Relaxed structures from a DFT study of these cases:
- an O vacancy with added SH near the interface of amorphous Al2O3 on amorphous InGaZnO4
- an O vacancy near the interface of amorphous Al2O3 on amorphous InGaZnO4

They can include metastable forms and reference structures, such as a clean host or a free molecule. Learned potentials proposed many of the starting structures, and made any amorphous part.

A periodic cell (Al52Ga20In20O158Zn20), relaxed in r2SCAN:
270
Lattice="11 0 0 0 11 0 0 0 25.6374" pbc="T T T"
O 7.606 9.482 0.219
O 0.308 9.925 0.217
Ga 8.319 3.743 0.329
In 2.59 3.963 0.51
O 5.709 7.174 0.614
Zn 3.596 0.561 0.72
Zn 7.039 0.256 0.797
O 8.977 5.344 1.04
Ga 5.72 5.299 1.078
In 10.966 6.151 1.136
In 3.602 7.522 1.12
O 1.424 7.731 1.123
In 9.445 9.107 1.059
O 5.892 3.245 1.177
O 3.867 5.393 1.32
O 9.128 2.688 1.63
O 0.416 0.976 1.748
O 3.137 2.215 1.681
Zn 0.037 2.913 1.698
O 3.339 9.874 1.679
Zn 1.467 9.653 1.835
O 0.973 4.533 2.138
O 5.823 0.331 2.397
O 8.753 10.657 2.416
O 9.67 7.536 2.503
Ga 5.786 2.164 2.597
O 6.434 5.589 2.845
Zn 8.462 5.822 2.914
Ga 10.331 0.344 3.085
O 4.348 7.738 3.106
O 0.357 9.746 3.442
Ga 2.876 2.089 3.48
Zn 8.882 2.925 3.539
In 4.268 9.939 3.561
O 1.125 6.763 3.709
O 7.161 2.179 3.835
O 4.619 2.766 3.926
Ga 10.746 7.965 3.949
Zn 5.032 4.779 3.99
Ga 1.36 4.92 3.964
O 1.533 3.041 4.213
O 9.418 4.624 4.22
In 7.389 10.989 4.182
Zn 2.947 7.151 4.34
In 6.098 7.4 4.313
O 2.942 0.501 4.422
O 10.064 1.495 4.487
O 6.021 9.467 4.534
O 3.233 5.203 4.58
O 7.988 6.982 5.019
Zn 1.5 10.134 4.998
O 2.989 8.923 5.109
Ga 5.843 2.549 5.505
O 6.255 4.364 5.546
O 8.788 10.126 5.493
Zn 0.173 2.941 5.606
O 10.729 8.193 5.734
O 0.9 4.948 5.916
O 6.681 1.01 5.983
In 8.39 5.077 5.965
O 5.032 6.895 6.1
Zn 2.909 0.997 6.532
In 2.848 4.203 6.468
In 9.751 0.581 6.576
O 4.256 2.504 6.605
In 8.732 8.326 6.624
Zn 0.384 6.62 6.728
O 0.801 10.829 6.651
In 3.972 8.454 6.927
O 1.636 2.508 7.026
O 9.786 2.696 7.026
Zn 5.745 5.495 7.332
O 4.188 10.612 7.304
O 9.501 6.377 7.363
O 1.849 7.796 7.54
O 7.004 8.94 7.742
In 6.437 10.975 7.735
O 7.526 4.532 7.828
Ga 0.832 9.372 7.788
O 4.085 4.613 8.151
O 8.461 0.533 8.3
O 10.114 9.092 8.428
In 8.152 2.686 8.588
Ga 4.433 2.752 8.552
In 0.326 2.964 8.626
O 6.113 1.977 8.665
Zn 8.689 5.617 9.004
O 4.234 8.527 9.05
O 5.961 6.266 9.2
O 1.977 9.892 9.242
Ga 3.879 10.457 9.173
O 3.38 1.357 9.425
O 10.888 1.149 9.519
Zn 2.344 7.873 9.538
O 9.696 3.973 9.649
In 6.346 8.289 9.612
O 1.859 3.672 9.871
Ga 9.993 8.075 9.978
O 5.646 10.557 9.973
Zn 1.538 0.509 10.127
Ga 4.698 5.322 10.114
O 0.536 7.117 10.141
O 8.361 7.192 10.162
In 9.262 0.177 10.312
O 4.651 3.476 10.448
Zn 6.106 1.581 10.644
O 3.166 6.405 10.614
O 8.054 1.885 10.675
In 1.291 5.367 10.883
Ga 3.041 2.723 11.099
O 9.939 9.405 11.322
In 9.389 3.239 11.728
O 1.986 1.349 11.77
Zn 7.446 6.38 11.79
O 3.249 9.233 11.801
O 5.356 5.974 11.882
Ga 4.192 7.51 11.896
O 5.837 8.532 11.967
Zn 4.945 10.347 12.02
O 7.814 4.562 12.099
O 4.885 1.282 12.169
O 0.121 4.35 12.229
O 10.046 1.194 12.579
O 2.745 4.034 12.554
Ga 9.844 8.682 13.027
Ga 0.818 0.994 13.114
Zn 4.261 5.031 13.243
O 8.245 7.694 13.152
Ga 2.236 8.913 13.323
O 0.559 7.854 13.429
Al 1.23 3.885 13.491
O 3.296 7.19 13.491
O 7.415 2.153 13.605
Ga 5.588 2.025 13.66
Al 7.447 4.045 13.746
Ga 6.667 8.489 13.712
O 5.618 3.857 13.947
O 9.262 3.88 14.048
O 6.359 10.267 14.018
O 1.352 10.485 13.959
O 1.075 2.365 14.322
In 8.859 0.879 14.384
O 9.538 9.829 14.455
O 1.146 5.017 14.819
Al 0.728 6.75 14.844
O 7.39 5.487 14.903
O 3.208 9.215 15.007
O 9.492 2.878 15.066
O 5.739 7.601 15.181
O 4.145 5.679 15.334
Al 3.762 7.526 15.317
O 5.175 1.408 15.384
O 10.188 7.068 15.598
Al 6.109 10.908 15.634
Al 1.966 10.264 15.695
Al 5.833 5.582 15.763
O 2.953 3.362 15.893
O 2.095 6.967 15.91
Al 9.836 8.862 15.933
Al 2.578 5.119 15.988
Al 8.576 6.342 15.981
Al 1.426 2.284 16.107
O 7.775 0.262 16.176
O 2.329 0.844 16.32
O 8.2 8.166 16.282
O 0.445 9.531 16.405
Al 4.511 2.697 16.464
O 10.751 1.836 16.73
Al 9.563 3.191 16.849
O 5.703 4.023 16.757
O 5.528 9.704 16.764
Al 6.523 8.164 16.882
O 8.885 4.893 17.008
O 6.739 6.29 17.277
O 4.102 7.586 17.333
O 7.94 2.624 17.437
Al 7.23 4.223 17.632
O 2.734 10.006 17.687
Al 7.867 0.935 17.817
O 2.429 5.163 17.765
Al 4.247 9.241 17.885
O 4.307 1.846 17.975
O 1.632 2.557 18.099
Al 0.973 9.48 18.132
Al 2.658 0.939 18.203
Al 2.762 6.824 18.28
Al 10.94 1.706 18.641
O 10.281 3.425 18.556
O 1.389 7.846 18.598
O 6.454 0.362 18.674
O 9.348 0.688 18.745
Al 1.218 4.226 18.738
O 6.77 8.417 18.672
O 10.241 9.015 18.689
O 0.939 0.146 18.838
O 0.13 5.632 18.92
Al 7.229 6.707 19.102
O 8.97 6.721 19.247
O 7.494 4.675 19.317
Al 9.473 4.941 19.283
Al 10.72 7.34 19.301
Al 5.132 1.402 19.523
O 4.582 9.259 19.658
Al 9.505 10.227 19.723
Al 6.403 9.853 19.837
O 3.366 0.76 19.926
O 3.483 6.652 19.919
O 5.971 6.31 20.3
O 0.504 1.876 20.448
O 1.941 4.183 20.388
O 6.013 2.723 20.458
O 8.011 10.099 20.545
Al 1.016 0.158 20.749
Al 4.873 7.674 20.744
Al 6.169 4.555 20.797
O 5.597 0.268 20.927
O 2.054 9.684 20.853
O 9.783 4.654 21.002
O 0.096 7.395 21.035
Al 3.772 10.333 21.022
Al 2.991 5.436 21.087
O 10.465 10.382 21.137
Al 1.342 2.936 21.522
O 6.252 8.68 21.45
O 4.417 4.518 21.639
Al 6.622 1.592 21.847
Al 1.655 8.127 21.787
Al 0.086 5.725 21.875
O 3.655 8.257 21.986
O 1.87 6.263 22.169
Al 7.605 9.558 22.182
O 8.277 2.301 22.269
O 7.2 4.826 22.297
Al 8.864 4.146 22.434
O 2.747 2.413 22.516
O 1.058 0.45 22.554
O 0.507 3.959 22.657
O 3.897 10.88 22.808
Al 4.183 3.336 22.944
Al 10.637 10.233 22.917
O 7.02 0.061 23.034
O 9.094 9.051 23.017
O 5.638 2.349 23.146
O 9.813 5.9 23.138
Al 2.519 0.829 23.348
O 0.797 8.835 23.279
O 5.04 6.428 23.513
Al 4.183 7.91 23.632
Al 6.588 5.749 23.702
Al 9.306 7.435 23.79
Al 5.388 10.825 23.796
Al 8.731 1.701 23.897
O 10.038 0.53 24.196
O 9.345 3.511 24.198
O 7.596 7.153 24.183
O 5.413 9.104 24.236
Al 0.125 3.939 24.349
O 4.09 3.464 24.702
O 2.88 8.069 24.775
O 2.188 0.549 25.007
Al 5.75 2.634 25.047
Al 1.088 8.396 25.021
O 6.709 4.589 25.07
O 7.541 1.942 25.209
O 1.03 5.176 25.181
O 10.302 7.671 25.234
Al 6.6 8.22 25.212
O 5.238 0.805 25.272
O 0.622 2.594 25.367
Al 0.478 0.765 25.532
